GGA-PBEsol gives Sc4AsTe4 [#87] an energy of formation of -1.2 eV/atom. r²SCAN predicts that Ca2MoO4 [#139] has an energy of formation of -2.7 eV/atom. r²SCAN gives Y2AlSi [#38] an energy of formation of -0.8 eV/atom. GGA-PBEsol predicts that ordered Ge1.5Si1.5N4 [#5] (remark: doubtful: two programs disagree under PBEsol) has an energy of formation of -0.7 eV/atom. GGA-PBEsol gives trimanganese silicide [#225] (remark: doubtful) an energy of formation of -0.4 eV/atom. Measurements on Mn3Si (Fm-3m) find a formation enthalpy of -110.5 kJ/mol (cubic, 298 K). GGA-PBEsol predicts that ordered Ir2Mg0.5Zn0.5Hf [#139] has an energy of formation of -0.7 eV/atom. LAK predicts that Ti2ZnN [P63/mmc] (remark: doubtful: it includes the strain energy of another functional's geometry) has an energy of formation of -1.1 eV/atom. MACE-MPA-0 (machine-learned potential) predicts that Co4Pd3Ru [#71] has an energy of formation of 0.2 eV/atom.